Simulation summary

When a surface Rh atom (bonded to 9 Rh, and to C of the adsorbate; 0.1 Å above the adsorbate-free surface's top heavy atom) beside reacted MgCp2 (split into C5H5Mg (on Rh) and C5H5 (on Rh)) on bare Rh(111) surface (adsorbed at a surface density of 1.01 × 10¹⁴ per cm²) is calculated with r²SCAN+rVV10 (remark: other products may be lower), the lower end of the Rh–Rh bond-length range is 2.64 angstrom, the max. Rh-Rh bond distance is 2.72 angstrom and the r(Rh_surf–C_ads) is 2.10 angstrom.